First-principles data

- tetragonal ScZr2MgN in P4/mmm, ε_biax = +2.4% in the (001) plane, all other strains zero: rSCAN density of states within about 0.2 eV of the Fermi level 0.479 states/eV per atom, energy relative to the unstrained cell 19.25 meV/atom, mean in-plane stress, positive in tension 6.761 GPa
- tetragonal BaMgPt2Zn in I-4m2: PET-MAD-S 1.6 (machine-learned potential) bulk modulus 74 GPa
- Ba2Mg2Al in C2/m: PET-OMat-S (machine-learned potential) highest zone-centre vibration of the computed cell 255.1 cm⁻¹
- rhombohedral TiCrC2 in R3m: vdW-DF3-opt2 (remark: without LO-TO splitting) highest zone-center phonon 720 cm⁻¹
- tetragonal MgLiCuSnS4 in I-4, +3% (001) biaxial strain: rev-vdW-DF2 volume 22.3 Å³ per atom
- orthorhombic zirconium germanate in Cmmm, +0.8% (010) biaxial strain: AM05 energy relative to the unstrained cell 2.621 meV/atom, mean in-plane stress, positive in tension 4.920 GPa
- trigonal Ag2ZrF6 in P-31m: HSE formation energy -2.70 eV per atom
- Si3C2 in Cm, -1.6% biaxial strain in the (001) plane: r²SCAN density of states within about 0.2 eV of the Fermi level 0.129 states/eV per atom, energy relative to the unstrained cell 5.684 meV/atom, mean in-plane stress, positive in tension -4.865 GPa
- LaGa6Zn in P4/mmm: HSE (remark: without LO-TO splitting) highest zone-center phonon 251 cm⁻¹
- CdMgZnSSe2 in Cc: GGA-PBEsol lowest optical phonon at the zone centre (negative if imaginary) 45.75 cm⁻¹, mean electronic relative permittivity 6.061, long-wavelength refractive index (mean over directions) 2.462
- orthorhombic Ta2WTi3 in Amm2: LAK (remark: doubtful: it includes the strain energy of another functional's geometry) formation energy 0.08 eV per atom
- tetragonal ordered InP0.8Sb0.2 in I-4m2, ε_biax = -3% in the (001) plane, all other strains zero: GGA-PBEsol theoretical band gap 0.23 eV
- TaRh in Pnma: r²SCAN density 14.80 g/cm³, mean distance to the nearest neighbour 2.650 Å, lattice constant a 5.248 Å, lattice constant b 4.442 Å, lattice constant c 5.463 Å, mean distance from the Rh site to its 12 nearest neighbours 2.822 Å
- rhombohedral AgIrS2 in R3m, at the lattice parameters of KIrS2: HISS theoretical smallest direct gap 1.901 eV
- tetragonal Zr2NbRh in P4/mmm, at the lattice parameters of Zr2NbAu: r²SCAN-L theoretical band gap 0.00 eV
- triclinic Mg4Cd2TeSe5 in P1: DD-PBE0 theoretical band gap 2.95 eV
- hexagonal Ca2SrI6 in P-62m: WC (remark: doubtful: the cell is unstable against strain in DFT) elastic constant C11 15.69 GPa, elastic constant C12 56.06 GPa, elastic constant C13 23.10 GPa, elastic constant C33 33.43 GPa, elastic constant C44 16.01 GPa
- RuIr3Ga4 in Im-3m: r²SCAN longitudinal speed of sound in a polycrystal 5.117 km/s, transverse speed of sound in a polycrystal 2.621 km/s, elastic Debye temperature 365.0 K
- orthorhombic WNbMo6 in Amm2: SOGGA density of states within about 0.2 eV of the Fermi level 0.553 states/eV per atom
- tetragonal Sr2InO3F in P4/nmm, at the lattice parameters of Ba2InO3F: HSE mean distance to the nearest neighbour 2.304 Å, mean distance from the Sr site to its first shell of neighbours 2.596 Å
- hexagonal MgHf4InC2 in P-6m2: r²SCAN phonon-limited resistivity at 300 K 17.6 μΩ cm
- BaPt3Ge2 in P6/mmm: OFR2 volume 19.4 Å³ per atom
- tetragonal MgAgCu in P4/nmm: HISS+SOC density of states within about 0.2 eV of the Fermi level 0.254 states/eV per atom
- rhombohedral BaPdCuGa in R3m, ε_biax = +3% in the (0001) plane, all other strains zero: r²SCAN (remark: without LO-TO splitting) highest zone-center phonon 167 cm⁻¹